CuHgTlTe3 (Cm, No. 8); PET-OMAD-S (machine-learned potential); frequency of the lowest Γ-point optical mode (negative values denote imaginary frequencies) 23.24 cm^-1; orientation-averaged phonon thermal conductivity at room temperature 1.625 W/(m K); mean κ_lat of the monoisotopic crystal at room temperature 1.630 W/(m K)
Na2BaS2 (I4/mmm, No. 139); BEEF-vdW; formation energy from the elements -1.46 eV/atom
ZnAlPSe (R3m, No. 160); GGA-PBEsol; volume per atom 21.3 A^3/atom
Sr2Fe2OS2H2 (I4/mmm, No. 139); HSE06; incompressibility 66 GPa
CsLiMgO2 (C2/m); evGW@r2SCAN; calculated minimum direct band gap 6.315 eV
Sn2PbSiO8 (C2/m); GGA-PBEsol (remark: doubtful: two programs disagree under PBEsol); orientation-averaged phonon thermal conductivity at room temperature 8.828 W/(m K); mean κ_lat of the monoisotopic crystal at room temperature 8.908 W/(m K)
AlB2N3 (Cmc21, No. 36), at 8 GPa; r²SCAN; volume per atom 7.0 A^3/atom
Ca2VO4 (Fd-3m, No. 227); r2SCAN+D3(BJ)-ATM; net magnetization 0.14 μ_B/atom
Fe3PdO (Pm-3m, No. 221); rVV10; formation energy from the elements -0.30 eV/atom
ZrFeRhGa (F-43m, No. 216), (001)-plane biaxial strain: +1.5%; BLYP; volume per atom 15.8 A^3/atom
MgTi2Rh (P4mm, No. 99), at 6 GPa; revTPSS; volume per atom 15.5 A^3/atom
Pb4CaTe5 (I4/mmm, No. 139); GGA-PBEsol; incompressibility 44 GPa
BeHgMnTe3 (Imm2, No. 44); GAM (remark: not the ground state); volume per atom 32.1 A^3/atom
BaHfP2 (R-3m, No. 166); GGA-PBEsol (remark: without LO-TO splitting); maximum zone-center phonon frequency (no LO-TO splitting) 317 cm^-1
TiAu2Zn (P4/mmm, No. 123); r²SCAN (remark: doubtful); Drude plasma frequency for light polarized along c 5.355 eV
Bi2STeSe (P2/m, No. 10); optB86b-vdW (remark: doubtful: the gap is so narrow that the bands may be inverted); direction-averaged hole mass mh (harmonic mean) 0.170 m_e